hexagonal WNbS2Se2 (#187), substitutional F on the S site (F_S), 1 in 8 by r2SCAN+D3(BJ) -> substitutional energy -2.23 eV
cubic ReSTe (#216), (001) face, 10.2 Å film by DFT (PBE) -> WF 4.62 eV
monoclinic MgSbF5 (#14) by HSE06@PBE -> calculated largest spacing between adjacent energy levels near the Fermi level 5.541 eV, calculated electronic gap between occupied and empty levels 5.541 eV
monoclinic Ge3Si3N8 (#6), substitutional S on the N site (S_N) (site 7 of 8), 1 in 16 by MACE-MPA-0+D3(BJ) (machine-learned potential) -> substitutional energy 2.32 eV